With PBEsol, we obtain for ordered Ga0.75Al0.25As in R3m (uniaxial [1-100] strain of +3%) a volume per atom of 23.1 Å3/atom.
Calculations on Ti2PbSrO6 in Fm-3m with SevenNet-l3i5 (machine-learned potential) yield a volume per atom of 12.4 Å3/atom.